Calculated properties

r²SCAN gives Cr2PN3 [Cmc21] a maximum magnetic moment on an individual atom of 2.85 μB, a saturation magnetic polarisation Js of 0.00 T and an energy change from FM to the most stable non-FM ordering of -389 meV per magnetic atom.
r²SCAN+rVV10 predicts that Tl2PdAs4Se6S2 [C2/m] has a net spin moment of 0.00 μ_B/atom.
r²SCAN+U gives Cu3TiTa3O11 [Cc] a net spin moment of 0.00 μ_B/atom.
r²SCAN+rVV10 gives the (01-15) surface of Cs2LiAs7 [R3m] (remark: perhaps lowered by a distortion) a surface energy of 0.26 J/m2.
r²SCAN predicts that Bi3O3S [R-3] has a density ρ of 8.31 g cm⁻³, a ΔE vs. competing phases of 124 meV/atom, a cohesive energy of the solid of 3.54 eV per atom and a N(EF) of 0.25 per eV per atom.
r²SCAN+rVV10 predicts that CuPS [P61] has a shear modulus of 45 GPa and a Young modulus of 116 GPa.
Boltzmann equation in PET-OMat, on a structure that the potential relaxed and DFT didn't gives NiGaAlO4 [P4122] (temperature: 300) an average phonon thermal conductivity at room temperature from Boltzmann transport with an ML potential of 30.42 W/mK, a largest eigenvalue of the κl tensor at room temperature (MLIP + BTE) of 31.32 W/mK, a lowest principal lattice thermal conductivity (LTC) at room temperature from a phonon BTE calculation with a machine learning potential (MLP) of 29.97 W/mK, a κL,max/κL,min at room temperature (MLIP, BTE) of 1.04, a Tr(κL)/3 of the isotope-pure crystal at room temperature from the phonon Boltzmann equation with an ML interatomic potential of 30.96 W/mK and a MLIP-predicted mean relative line width of the phonon modes at room temperature from the Peierls-Boltzmann equation of 0.82 %.
HSE gives Ba2ZnP2 [Ibam] (carriers: both) a me* (HSE06, lightest direction) of 0.29 m₀, a me* (HSE06, heaviest direction) of 0.94 m₀, a HSE06 electron DOS mass of 0.56 m₀, an assured DOS mass md* for electrons from HSE06 of 0.56 m₀, a HSE06 conduction-band complexity factor of 1.1 and an assured electron complexity factor (HSE06) of 1.1.
r²SCAN+U gives CdMnO2 [I-42d] a maximum magnetic moment on an individual atom of 4.02 μB, a saturation magnetic polarisation Js of 0.00 T and an energy change from FM to the most stable non-FM ordering of -61 meV per magnetic atom.
r²SCAN+rVV10 predicts that LiGeNbO5 [P21/c] has a theoretical bandgap of 3.94 eV.
r²SCAN with the coupling to phonons gives Zr6TiN6H2 [R-3m] a r2SCAN Sommerfeld coefficient of 9.20 mJ/(mol K²).
r²SCAN+rVV10 gives AgAlS2 [P3m1] a net spin moment of 0.00 μ_B/atom.